Formula & System & Functional & Remark & Result \\
\hline
As vacancy near the Al2O3/cation-terminated In0.5Ga0.5As(001) interface & 7.9 Å into the In0.5Ga0.5As from interface 1, the upper cation-terminated (001) face of In0.5Ga0.5As against Al2O3, at a site bonded to 2 Ga + 2 In & HSE & one site in one model; one charge is only metastable; not converged with the cell's size; this method missed its lab check; includes rebonding & vertical level above valence band of In0.5Ga0.5As (charge -1 to -2) 1.56 eV; relaxation energy after the vertical transition (charge -1 to -2) 0.41 eV; vertical level above valence band of In0.5Ga0.5As (charge -2 to -1) 0.67 eV; relaxation energy after the vertical transition (charge -2 to -1) 0.48 eV; mass-weighted displacement ΔQ between the charge states (-1/-2) 8.3 amu^½ Å \\
In vacancy near the heterointerface of In0.5Ga0.5As grown pseudomorphically on InP(001) & 8.1 Å into the In0.5Ga0.5As from interface 1, at a site bonded to 4 As & HSE & one site in one model; one charge is only metastable; this method missed its lab check & vertical level above valence band of In0.5Ga0.5As (charge -2 to -3) 0.87 eV; relaxation energy after the vertical transition (charge -2 to -3) 0.28 eV; vertical level above valence band of In0.5Ga0.5As (charge -3 to -2) 0.41 eV; relaxation energy after the vertical transition (charge -3 to -2) 0.17 eV; mass-weighted displacement ΔQ between the charge states (-2/-3) 4.3 amu^½ Å \\